Calculated properties

formula  symmetry  functional  formation enthalpy [eV/atom]
Li2EuSiS4  I-42m  DFT-r2SCAN  -1.6
TlY2Cl7  Cm  DFT-HSE06  -2.2
Be3Sc2O3(BO3)2  R3  DFT-r2SCAN  -3.0
YHfB8  Cmmm  DFT-r2SCAN  -0.5
Li3CuO2(O2)2  C2/m  DFT-PBE  -1.0
Zr3Pt4Sb4  I-42m  r2SCAN+rVV10  -1.0
Hg2SiO3(CO3)  Pmc2_1  DFT-r2SCAN  -1.4
AlVO4  P2_1/c  DFT-r2SCAN  -2.8